Computed values

formula; system; functional; remark; standard deviation over atoms of the initial-state Si 2p shift [eV]
SiO2 on (110) silicon; mean line of the regular Si atoms inside the Si in a stack; PBEsol on HSE06 geometries; "one small model of the interface; the frozen core made Si's shifts 12% too large in test molecules"; 0.04